tetragonal Cr$_8$NiZn in P4mm, #99 | PBE | ΔE$_f$ 0.0 eV/atom
monoclinic BBe$_2$F$_2$NaO$_3$ in C2, #5 | r2SCAN | crystallographic density D$_x$ 2.51 g cm⁻³ | energy relative to competing phases 24 meV/atom | E$_{coh}$ per atom 5.77 eV/atom
MgCd2In2 in I4/mmm | r2SCAN | net magnetic moment μ 0.0 μ_B/atom
defect chalcopyrite Ga$_2$Te$_4$Zn | r2SCAN+rVV10 | calculated band gap 1.4 eV [experimental value: band gap = 1.35 eV (defect chalcopyrite, 298 K, structure uncertain)]
orthorhombic I$_2$TeTh in Pnma, #62 | HSE06 | calculated band gap 1.6 eV
orthorhombic Ca$_2$Si, start: HSE06 | GW (G0W0@HSE06) | calculated band gap 0.9 eV [experimental value: band gap = 0.9 eV (298 K, from conductivity slope or optical absorption edge, not stated which)]
monoclinic AcBr$_7$Sn$_2$ in P2$_1$, #4 | r2SCAN+rVV10 | ΔE$_f$ -1.4 eV/atom
hexagonal Nb$_3$PbS$_6$ in P6$_3$/mcm, #193 | r2SCAN | net magnetic moment μ 0.0 μ_B/atom
orthorhombic Cl$_3$KSr in Pnma, #62 | r2SCAN+rVV10 | net magnetic moment μ 0.0 μ_B/atom
triclinic Mn$_3$NaO$_6$ in P1, #1 | r2SCAN | cell volume per atom 11 A^3/atom
Ni5O8 in C2/m | r2SCAN+U | net magnetic moment μ 0.0 μ_B/atom
Cu3Si2O7 in P-3m1 | r2SCAN+D4 | max. atomic moment 0.65 μ_B | μ$_{0M}$ 0.00 T | E(lowest non-FM order) − E(FM) -2 meV per magnetic atom
rhombohedral Al$_6$La$_2$Pd$_9$Sc$_2$ in R-3m, #166 | PBE | cell volume per atom 18 A^3/atom
rhombohedral B$_3$Nb in R-3m, #166 | a learned potential, on a structure that the potential relaxed and DFT didn't | mean atomic volume of the structure optimised with a machine-learned potential and not with DFT 8.82 A^3/atom | E$_f$ (MLIP energy and geometry, not DFT-relaxed) -0.440 eV/atom | energy relative to competing phases from a machine-learning potential, on a geometry optimized with the potential but not with DFT 134 meV/atom
hexagonal S$_3$Se$_3$ThU$_2$ in P-62m, #189 | r2SCAN | calculated band gap 0.1 eV
rhombohedral Ba$_2$NiO$_6$Sb in R-3m, #166 | r2SCAN+U | net magnetic moment μ 0.0 μ_B/atom
cubic CdErRh$_2$ in Fm-3m, #225 | PBE (remark: 4f moments left out) | net magnetic moment μ 0.0 μ_B/atom
γ-MnO$_2$ in C2/m, #12 | r2SCAN | crystallographic density D$_x$ 5.01 g cm⁻³ | energy relative to competing phases 7 meV/atom | E$_{coh}$ per atom 4.97 eV/atom [experimental value: MnO2 (phase not stated): density = 4.83 g/cm³ (293 K); MnO2 (tetragonal, P42/mnm): cohesive energy = 4.4716 eV per atom (0 K)]
ScPdZn2 in Cmcm | r2SCAN | ΔE$_f$ -0.6 eV/atom
tetragonal F$_6$NaPa in P4$_2$/m, #84 | r2SCAN | net magnetic moment μ 0.0 μ_B/atom
NaAgPO4 in Pccm | r2SCAN | cell volume per atom 15 A^3/atom
monoclinic Au$_5$K$_4$Sn in C2/m, #12 | r2SCAN | cell volume per atom 28 A^3/atom
orthorhombic NNaO$_2$ in Pmmn, #59 | r2SCAN | crystallographic density D$_x$ 2.16 g cm⁻³ | energy relative to competing phases 39 meV/atom | E$_{coh}$ per atom 3.81 eV/atom [experimental value: NNaO2 (Imm2): density = 2.17 g/cm³ (293 K, from specific gravity)]
VO in Pmmn, double counting: fixed, kelvin: 600 | PBEsol+DMFT at 600 K with a fixed double counting, paramagnetic | charge gap of the paramagnetic DMFT solution 2.2 eV | maximum persistent local magnetic moment along one axis in the paramagnetic state (DMFT) 2.8 μ_B | maximum root-mean-square z component of the instantaneous local moment in DMFT 2.94 μ_B